Computed values

## bilayer of H-MoSTe (S-Mo-Te from the bottom) in AbA AbA stacking, stacking notation starts at the bottom, capitals mark anions
rev-vdW-DF2 results
remark: not checked against measurements; rough, as the gap is nearly or fully closed; sensitive to the choice of valence shells
energy relative to AbA BcB stacking: 90.91 meV per unit cell
interlayer distance between facing atomic planes: 3.823 Å

## bilayer of H-WSeTe (Se-W-Te from the bottom) on H-WSeTe (Te-W-Se from the bottom) in AbA AbA stacking, stacking notation starts at the bottom, capitals mark anions
r²SCAN+rVV10 results
remark: not checked against measurements
energy relative to AbA BcB stacking: 81.89 meV per unit cell
interlayer distance between facing atomic planes: 3.855 Å

## a bilayer of MoSSe (Se-Mo-S from the bottom) on MoSSe (S-Mo-Se from the bottom) midway between AbA BcB and AbA CaC stacking, at -4% biaxial strain, sites lettered from the bottom, anions in capitals
LDA results
remark: not checked against measurements
energy relative to AbA BcB stacking: 13.52 meV per unit cell
interlayer distance between facing atomic planes: 3.323 Å

## WSSe/WSSe bilayer in AbA AbA stacking whose lower layer has its Se side up and upper layer its Se side down, sequence S-W-Se then Se-W-S from the bottom, under +4% biaxial strain, stacking listed bottom to top, anions in uppercase
optB86b-vdW results
remark: not checked against measurements; sensitive to the choice of valence shells
energy relative to AbA BcB stacking: 74.88 meV per unit cell
interlayer distance between facing atomic planes: 3.812 Å